With r2SCAN, we obtain for O vacancy (V_O) in an MIM stack of monoclinic HfO2(010) with TiN(001) electrodes, 7.5 more O atoms/nm² (distance to the outermost electrode plane 9.7 Å, interface 2, in HfO2 (monoclinic), coordination 4 Hf, sheet density 9.4×10¹³ cm⁻²) (remark: one site in one model; not checked against measurements) an E_form (EF = electrode Fermi level, μ referenced to molecular O2) of 6.52 eV, an energy change for transferring the O from this site into the electrode in place of an inner N, which shifts towards or into the interface (negative when favourable) of 5.82 eV, an energy cost of moving oxygen from this site into an existing nitrogen vacancy in the electrode (negative when favourable) of 1.33 eV and a ΔE_seg of O from this site to the nearer interface (negative = favourable) of 4.21 eV.